4H-ZnS (P63mc), (11-20) surface, 3.8 Å film by PBE (remark: doubtful: it includes the strain energy of another functional's geometry) => surface energy per unit area 0.4 J m-2
rock salt BaS (001), 12.9 Å film by PBE+D3(BJ) => surface energy per unit area 0.5 J m-2